Calculated properties

[DFT-PBE] W2MoO9 [Cmmm], -1.5% axial strain in the [001] direction: distance from O to its farthest first-shell neighbor = 1.920 Å, strain averaged over the two transverse directions = 0.107 %
[DFT (r2SCAN)] BaSrHfZrO6 [P2/m], P = 4 GPa: distance from O to its farthest first-shell neighbor = 2.092 Å, volumetric change = -2.359 %
[DFT-PBE] WTi2VO8 [Pmmm], -1% axial strain in the [100] direction: distance from O to its farthest first-shell neighbor = 2.033 Å, strain averaged over the two transverse directions = 0.325 %
[DFT-PBE] Sr2PtO2S2 [Imm2], -0.5% axial strain in the [001] direction: distance from O to its farthest first-shell neighbor = 2.107 Å, strain averaged over the two transverse directions = 0.109 %